First-principles data

According to PBEsol, rhombohedral Al4C3 (space group R-3m, No. 166) (-1.5% uniaxial strain along [1-100]) has a lowest zone-centre optic mode frequency (negative when imaginary) of 165.5 cm⁻¹, an average lattice thermal conductivity at 300 K of 26.78 W/(m K), a κph(300 K) perpendicular to the c axis of 28.12 W/(m K), a phonon thermal conductivity along the c-axis at 300 K of 24.11 W/(m K) and an average κL at 300 K (isotopically pure) of 26.83 W/(m K). At the PET-MAD-S 1.6 (machine-learned potential) level, InGeSb (space group P63mc) shows a lowest zone-centre optic mode frequency (negative when imaginary) of 44.96 cm⁻¹. At the PBEsol level, TiNbAu (space group P4/nmm, No. 129) (+1.6% uniaxial strain along [100]) shows a lowest zone-centre optic mode frequency (negative when imaginary) of 81.66 cm⁻¹. According to PBEsol, TiZn2Al (space group P4/mmm, No. 123) has a lowest zone-centre optic mode frequency (negative when imaginary) of 151.0 cm⁻¹. According to r²SCAN, ordered Cd0.6Mg0.4S (space group I-4m2, No. 119) has a lowest zone-centre optic mode frequency (negative when imaginary) of 45.33 cm⁻¹, an average lattice thermal conductivity at 300 K of 8.930 W/(m K), a κph(300 K) perpendicular to the c axis of 10.30 W/(m K) and an average κL at 300 K (isotopically pure) of 9.197 W/(m K). According to SevenNet-l3i5+D3(BJ) (machine-learned potential), Sc4Se3SCl4 (space group Fmm2, No. 42) (+1% biaxial strain in the (001) plane) has a lowest zone-centre optic mode frequency (negative when imaginary) of 71.10 cm⁻¹. At the r²SCAN level, Li3CeBi2 (space group P-3m1, No. 164) (+1.5% biaxial strain in the (10-10) plane) shows a lowest zone-centre optic mode frequency (negative when imaginary) of 61.47 cm⁻¹. At the MACE-MPA-0 (machine-learned potential) level, La2CuSi (space group Fm-3m) shows a lowest zone-centre optic mode frequency (negative when imaginary) of 48.61 cm⁻¹. According to SevenNet-0 (machine-learned potential), Ag4H3F (space group I4/mmm) (remark: doubtful: it relaxed to a cell whose proportions differ from the given one's by over 8%) has a lowest zone-centre optic mode frequency (negative when imaginary) of -717.4 cm⁻¹. According to PET-OMat-S (machine-learned potential), BeCd4Se3Te2 (space group Imm2) (at 2 GPa) has a lowest zone-centre optic mode frequency (negative when imaginary) of 25.01 cm⁻¹. At the HSE06 level, Ti4CdC2P (space group P-6m2) shows a lowest zone-centre optic mode frequency (negative when imaginary) of 77.17 cm⁻¹. At the WC level, Mg3Ca (space group Pm-3m, No. 221) shows a lowest zone-centre optic mode frequency (negative when imaginary) of 153.5 cm⁻¹.